First-principles data

r²SCAN+U predicts that Y$_{3}$Fe$_{2}$O$_{3}$(BO$_{3}$)$_{3}$ (No. 146) has a ΔE$_{f}$ of -2.92 eV per atom. r²SCAN+rVV10 predicts that CsMnVSe3 (Cmcm) has a ΔE$_{f}$ of -1.12 eV per atom. r2SCAN predicts that RbScOsO$_{6}$ (No. 149) has a ΔE$_{f}$ of -1.92 eV per atom. PBE predicts that C15 NpRu$_{2}$ has a ΔE$_{f}$ of 0.01 eV per atom. r2SCAN predicts that Cr$_{6}$NiPt (No. 200) (spin-restricted) has a ΔE$_{f}$ of 0.25 eV per atom. HSE06 gives lithium barium orthophosphate (No. 173) a ΔE$_{f}$ of -2.82 eV per atom. r²SCAN+rVV10 predicts that KC9 (C2/m) has a ΔE$_{f}$ of -0.03 eV per atom. r2SCAN predicts that Rb$_{2}$SF$_{6}$ (No. 164) has a ΔE$_{f}$ of -2.23 eV per atom.